DFT results

DFT-r2SCAN run on Zn2CuSc3 (P4/mmm, tetragonal) finished: unscreened plasma energy of free electrons = 4.54 eV, least unscreened plasma energy over polarisations = 4.19 eV, lowest plasmon = 13.12 eV, sunlight absorbed by an opaque piece = 47 %, daylight through a 10 nm film = 34 %, width of hyperbolic range = 0.00 eV
DFT-r2SCAN run on Bi3Ra4NaO12 (Im-3m, cubic) finished: highest NQR line (Bi) = 97.3 MHz
r²SCAN+rVV10 run on LaIn3Se6 (P21/m) finished: bulk modulus = 60 GPa
DFT-r2SCAN run on IrNi (Cm, monoclinic) finished: magnetisation = 0.54 T, spin polarisation at Fermi level = -17 %
r²SCAN shifted to the HSE06 gap run on GdSeO3Br (Pnma, orthorhombic) finished: refractive index at 589 nm (along a) = 1.82, refractive index at 589 nm (along b) = 1.84, refractive index at 589 nm (along c) = 1.92
DFT-r2SCAN run on Au6ZnBi (P4/mmm) finished: electrons per atom (filled shells, Au 5d) = 9.8, band centre from the Fermi level (filled shells, Au 5d) = -4.47 eV, electrons per atom (filled shells, Zn 3d) = 10, band centre from the Fermi level (filled shells, Zn 3d) = -7.81 eV, electrons per atom (filled shells, Bi 6s) = 1.9, band centre from the Fermi level (filled shells, Bi 6s) = -11.02 eV
DFT-r2SCAN run on Be3Na4O5 (C2/c, monoclinic) finished: energy above hull = 18 meV/atom, cohesive energy = 4.70 eV/atom, density = 2.47 g/cm³
DFT-r2SCAN run on Pd3In2Se2 (R-3m) finished: mean Bader basin volume (Pd) = 17.9 Å³, mean Bader basin volume (In) = 19.6 Å³, mean Bader basin volume (Se) = 23.0 Å³
DFT-HSE06 run on MoBa2O5 (I4mm, tetragonal) finished: calculated band gap = 4.5 eV
r²SCAN+U run on FeMnCuO4 (P4122, tetragonal) finished: bulk over shear modulus = 2.67, longitudinal sound speed = 6.85 km/s, transverse sound speed = 3.42 km/s, mean sound speed = 3.84 km/s, Debye temperature = 523 K, minimum lattice thermal conductivity = 1.6 W/(m K)
r²SCAN+rVV10 run on C6H10FNO4 (P-1, triclinic) finished: electron mass (at 13° from b) = 3.4 m_e, electron mass (at 14° from [10−1]) = 9.3 m_e, electron mass (at 20° from [101]) = 25 m_e
DFT-HSE06 run on C12H16I3KMnO15 (P1, triclinic) finished: sizes of the largest moments within atomic spheres (Mn) = 4.29 μB
DFT-r2SCAN run on LaBN2 (P-1, triclinic) finished: elastic constant (C44) = 73.5 GPa, elastic constant (C55) = 68.8 GPa, elastic constant (C66) = 58.4 GPa, elastic constant (C14) = 5.1 GPa, elastic constant (C15) = 16.5 GPa, elastic constant (C16) = 27.2 GPa
DFT-r2SCAN run on ZrRuIn5 (P4/mmm) finished: states at the Fermi level per eV per atom of its element (Zr 4d) = 0.73, states at the Fermi level per eV per atom of its element (Ru 4d) = 0.76, states at the Fermi level per eV per atom of its element (In 5s) = 0.029, states at the Fermi level per eV per atom of its element (In 5p) = 0.20
DFT-r2SCAN run on Pd5Al (Pnma) finished: volume = 15 Å³/atom
DFT-HSE06 run on In2NaK3Br6 (C2/m, monoclinic) finished: calculated band gap = 3.6 eV